Computed values

According to rVV10, SrOBr (C2/m) (at 1.5 GPa) has a calculated smallest direct gap of 2.576 eV.
At the r2SCAN meta-GGA level, β-MoGe2 (I4/mmm) shows a density of states within about 0.2 eV of the Fermi level of 0.156 states/eV per atom and a mean Fermi velocity of 4.218 10⁵ m/s.
At the GLLB-SC level, Ba3Se2Te (P-3m1) shows an electron effective mass of 0.42 m_e.
At the r2SCAN meta-GGA level, tetragonal CuGa3As2Te2 (No. 115) shows an electron effective mass of 0.04 m_e.
According to LAK, cubic TiRhAs (titanium rhodium arsenide) (No. 216) has a hole mass (harmonic mean over directions) of 0.531 m_e.
According to PET-OMAD-S+D3(BJ) (machine-learned potential), rhombohedral Zr3SeS5 (No. 146) (+0.5% biaxial strain in the (0001) plane) has a lowest optical phonon at the zone centre (negative if imaginary) of 78.47 cm⁻¹.
According to AM05, tetragonal Ag-Au compound AgAu (No. 129) has a volume of 17 Å³/atom.
According to DFT (PBEsol), AuAgIn4 (P4/mmm) has a volume of 23 Å³/atom.